DFT results

gallium aluminum phosphide Ga3AlP4 [P-43m], Al-site Ce, atomically ordered alloy; DD-RSH-CAM; d_min(Ce–P), q = 0 2.70 Å; Ce off-site displacement, q = 0 0.12 Å
indium aluminum phosphide InAlP2 [P-4m2], Al-site Ce; DD-RSH-CAM; d_min(Ce–P), q = 0 2.75 Å; Ce off-site displacement, q = 0 0.03 Å